Computed values

- aqueous cleavage of the Si-Ge bond of Si(OH)-Ge at a corner of a ten-atom cage cut from silicon and capped with H, as on a (111) face, with Si elsewhere (a cluster model of SiGe) by HF2⁻, explicit solvation by 3 further H2O, 1 mol dm⁻³ etchant, by an associative mechanism: PBE0-D3(BJ)/SMD//B3LYP-D4 (remark: this method missed its lab check; no saddle was found, so a constrained structure stands in for it) ΔG_TS2 relative to the free reactants (Si-Ge breaking, T = 25 °C) 64.8 kJ mol⁻¹